DFT results

compound, system, method, remark, result
bare Cu2O(111), "C atom (bonded to 3 H and N; one of 4 alike) of intact adsorbed SiMe2(NMe2)2, coverage 0.81 per nm²", r²SCAN+rVV10, "another termination may be more stable; the surface is metastable, as it has a lower form", length of the shortest carbon–hydrogen bond 1.09 Å; longest C–H bond length 1.10 Å; d(C–N) 1.46 Å; height relative to the topmost heavy atom of the surface before adsorption 2.1 Å
(101) surface of α-cristobalite SiO₂ with a single-silanol density of 4.9 nm⁻², "C atom (in C8H20HfN2; bonded to 2 H, N and C; C-N 1.47 Å, C-C 1.53 Å; one of 3 alike) of the adsorbed product of the step O-Hf(NEt2)3* + H → O-Hf(NEt2)2* + HNEt2 (earlier: Hf(NEt2)4 binds at O-H and loses NEt2 as HNEt2), adsorbate coverage of 0.61 per nm²", r²SCAN+rVV10, the product may have lower forms, length of the shortest carbon–hydrogen bond 1.09 Å; longest C–H bond length 1.10 Å; height relative to the topmost heavy atom of the surface before adsorption 2.0 Å
uncovered (0001) face of cobalt, "C atom (bonded to 2 H, N and C) of intact adsorbed BuNH2, adsorbate coverage of 1.19 per nm²", r²SCAN+rVV10, -, length of the shortest carbon–hydrogen bond 1.09 Å; longest C–H bond length 1.10 Å; d(C–N) 1.48 Å; d(C–C) 1.51 Å; height relative to the topmost heavy atom of the surface before adsorption 3.2 Å
uncovered (110) face of molybdenum, "C atom (in C4H11NSi; bonded to 2 H, N and C) of reacted SiH3(NEt2) (split into C4H11NSi (on Mo) and 2 × H (on Mo)), adsorbate coverage of 0.89 per nm²", r²SCAN+rVV10, other products may be lower, length of the shortest carbon–hydrogen bond 1.09 Å; longest C–H bond length 1.10 Å; d(C–N) 1.49 Å; d(C–C) 1.52 Å; height relative to the topmost heavy atom of the surface before adsorption 3.3 Å
uncovered (111) face of rhodium, "C atom (in C2H6N; bonded to 3 H and N; one of 2 alike) of the adsorbed product of the step SiMe3(NMe2) → SiMe3* + NMe2*, adsorbate coverage of 1.01 per nm²", r²SCAN+rVV10, the product may have lower forms, length of the shortest carbon–hydrogen bond 1.10 Å; longest C–H bond length 1.11 Å; d(C–N) 1.47 Å; height relative to the topmost heavy atom of the surface before adsorption 2.6 Å
AlN(0001) slab with three F adatoms per four first-layer Al atoms, "C atom (bonded to 3 H and N; C-N 1.49 Å) of intact adsorbed HNMe2, adsorbate coverage of 1.00 per nm²", r²SCAN+rVV10, the slab has an unscreened polarization field; a bond of the surface opens, length of the shortest carbon–hydrogen bond 1.09 Å; longest C–H bond length 1.10 Å; height relative to the topmost heavy atom of the surface before adsorption 0.6 Å
amorphous InGaZnO₄ surface at a coverage of 6.9 OH per nm², "C atom (in C8H20N2OTa; bonded to 2 H, N and C; one of 2 alike) of the adsorbed product of the step O-Ta(NtBu)(NEt2)2* + H2O → O-Ta(NtBu)(NEt2)(OH)* + HNEt2 (earlier: Ta(NtBu)(NEt2)3 binds at O-H and loses NEt2 as HNEt2), adsorbate coverage of 0.86 per nm²", r²SCAN+rVV10, "one small patch, and a learned potential made the glass; the surface is metastable, as it has a lower form; the product may have lower forms", length of the shortest carbon–hydrogen bond 1.09 Å; longest C–H bond length 1.10 Å; d(C–N) 1.47 Å; d(C–C) 1.52 Å; height relative to the topmost heavy atom of the surface before adsorption 2.0 Å
"hydroxylated α-Al2O3(0001), with 15.3 bridging OH per nm²", "C atom (in C9H24N3Zr; bonded to 2 H, N and C; one of 3 alike) of the adsorbed product of the step O-H* + Zr(NEtMe)4 → O-Zr(NEtMe)3* + HNEtMe, coverage 0.73 per nm²", r²SCAN+rVV10, the product may have lower forms, length of the shortest carbon–hydrogen bond 1.09 Å; longest C–H bond length 1.10 Å; d(C–N) 1.46 Å; d(C–C) 1.53 Å; height relative to the topmost heavy atom of the surface before adsorption 3.6 Å
hydroxylated anatase TiO₂(001) surface (4.7 terminal OH/nm²), "C atom (in C6H16N2Ti; bonded to 2 H, N and C; one of 2 alike) of the adsorbed product of the step O-H* + O-Ti(NEtMe)3* → (O)2Ti(NEtMe)2* + HNEtMe (earlier: Ti(NEtMe)4 binds at O-H and loses NEtMe as HNEtMe), adsorbate coverage of 0.78 per nm²", r²SCAN+rVV10, the real surface's full reconstruction is left out; the product may have lower forms, length of the shortest carbon–hydrogen bond 1.09 Å; longest C–H bond length 1.10 Å; d(C–N) 1.45 Å; d(C–C) 1.53 Å; height relative to the topmost heavy atom of the surface before adsorption 3.9 Å
amorphous HfO₂ surface at a coverage of 6.7 OH per nm², "C atom (in C9H17N2Zr; bonded to 3 H and N; C-N 1.46 Å; one of 3 alike) of the adsorbed product of the step O-H* + ZrCp(NMe2)3 → O-Zr(C5H5)(NMe2)2* + HNMe2, adsorbate coverage of 0.84 per nm²", r²SCAN+rVV10, "one small patch, and a learned potential made the glass; the product may have lower forms", length of the shortest carbon–hydrogen bond 1.09 Å; longest C–H bond length 1.10 Å; height relative to the topmost heavy atom of the surface before adsorption -0.6 Å
clean Ge(100)-p(2×2) with buckled dimers, "C atom (in C8H24N4Ta; bonded to 3 H and N; one of 8 alike) of reacted Ta(NMe2)5 (split into C8H24N4Ta (on Ge) and C2H6N (on Ge)), adsorbate coverage of 0.78 per nm²", r²SCAN+rVV10, other products may be lower, length of the shortest carbon–hydrogen bond 1.09 Å; longest C–H bond length 1.10 Å; d(C–N) 1.45 Å; height relative to the topmost heavy atom of the surface before adsorption 5.4 Å
bare GaAs(110) surface, "C atom (bonded to 3 H and C; 2.7 Å above the adsorbate-free surface's top heavy atom) of intact adsorbed AlEt3, adsorbate coverage of 0.74 per nm²", r²SCAN+rVV10, "partly dissociated, with a bond stretched by over 18%", length of the shortest carbon–hydrogen bond 1.09 Å; longest C–H bond length 1.10 Å; d(C–C) 1.53 Å